Simulation summary

Q: What does r2SCAN+rVV10 give for Sn-for-Mo substitution in a freestanding 2H-phase MoSe2 monolayer?
A: The stable charge state at midgap Fermi level is 0.00 e.

Task: estimate the r2SCAN+rVV10 result for As-for-Se substitution in a freestanding 2H-phase WSe2 monolayer.
Answer: stable charge state at midgap Fermi level -1 e

Task: estimate the r2SCAN+rVV10 result for single Ti adatom on a freestanding 1T-HfS2 monolayer (remark: a further charge may be stable).
Answer: stable charge state at midgap Fermi level 1 e

Task: estimate the dielectric-dependent range-separated hybrid r2SCAN result for Pt on Mo's site in free-standing monolayer 2H-MoS2.
Answer: stable charge state at midgap Fermi level 0.00 e, highest accessible stable charge state q 1 e and most negative stable charge state -1 e

Task: estimate the rev-vdW-DF2 result for an adatom of Bi on free-standing monolayer 1T-SnS2 (remark: a further charge may be stable).
Answer: stable charge state at midgap Fermi level 1 e

Task: estimate the r2SCAN+rVV10 result for Re substitutional at the W site of freestanding single-layer WSi2N4.
Answer: stable charge state at midgap Fermi level 1 e

Q: What does dielectric-dependent range-separated hybrid r2SCAN give for interstitial N inside the layer in free-standing monolayer 1T-SnSe2?
A: The stable charge state at midgap Fermi level is 0.00 e, the highest accessible stable charge state q is 1 e and the most negative stable charge state is -1 e.

Task: estimate the HSE06 hybrid DFT result for the O-on-N defect in suspended monolayer β-ZrNCl.
Answer: stable charge state at midgap Fermi level 1 e, highest accessible stable charge state q 1 e and most negative stable charge state 0.00 e

Task: estimate the rev-vdW-DF2 result for V_Mo–H_ad complex, free-standing 2H-MoTe2 monolayer.
Answer: stable charge state at midgap Fermi level 0.00 e

Q: What does dielectric-dependent range-separated hybrid r2SCAN give for an adatom of Y on free-standing monolayer InSe (remark: a further charge may be stable)?
A: The stable charge state at midgap Fermi level is 1 e, the highest accessible stable charge state q is 2 e and the most negative stable charge state is -1 e.

Q: What does rev-vdW-DF2 give for Li adatom on a freestanding h-BN monolayer (remark: a further charge may be stable)?
A: The stable charge state at midgap Fermi level is 1 e.

Task: estimate the dielectric-dependent range-separated hybrid r2SCAN result for F substitutional at the O site of freestanding single-layer SnO.
Answer: stable charge state at midgap Fermi level 1 e, highest accessible stable charge state q 1 e and most negative stable charge state -1 e

Q: What does HSE06 hybrid DFT give for a vacancy of P beside a vacancy of P across the layer in free-standing monolayer phosphorene?
A: The stable charge state at midgap Fermi level is 0.00 e and the one and only stable charge state is 0.00 e.

Task: estimate the HSE06 hybrid DFT result for N substitutional at the Se site of freestanding single-layer GaSe.
Answer: stable charge state at midgap Fermi level -1 e, highest accessible stable charge state q 0.00 e and most negative stable charge state -1 e

Q: What does r2SCAN+rVV10 give for Mn-for-W substitution in a freestanding 2H-phase WS2 monolayer?
A: The stable charge state at midgap Fermi level is 0.00 e.

Task: estimate the dielectric-dependent range-separated hybrid r2SCAN result for Se replacing one Mo atom in an isolated Janus MoSSe monolayer of 2H type.
Answer: stable charge state at midgap Fermi level 0.00 e, highest accessible stable charge state q 1 e and most negative stable charge state -1 e

Task: estimate the HSE06 hybrid DFT result for Ge_Sn in a puckered SnS single layer without substrate.
Answer: stable charge state at midgap Fermi level 0.00 e, highest accessible stable charge state q 2 e and most negative stable charge state 0.00 e

Task: estimate the HSE06 hybrid DFT result for single Au adatom on a freestanding 1T-HfSe2 monolayer (remark: a charge is only barely stable).
Answer: stable charge state at midgap Fermi level 1 e, highest accessible stable charge state q 1 e and most negative stable charge state -1 e

Task: estimate the rev-vdW-DF2 result for Mo replacing one W atom in an isolated Janus WSSe monolayer of 2H type.
Answer: stable charge state at midgap Fermi level 0.00 e

Task: estimate the dielectric-dependent range-separated hybrid r2SCAN result for substitutional S on the Zr site in freestanding 1T-ZrS2 monolayer.
Answer: stable charge state at midgap Fermi level 0.00 e, highest accessible stable charge state q 2 e and most negative stable charge state -2 e

Task: estimate the rev-vdW-DF2 result for an adatom of H on free-standing monolayer arsenene (buckled honeycomb).
Answer: stable charge state at midgap Fermi level 0.00 e